First-principles data

compound, symmetry, system, method, computed band gap [eV]
TiAu4, I4/m, "+2% biaxial strain in the (001) plane, other dimensions held", DFT-HSE06, 0.00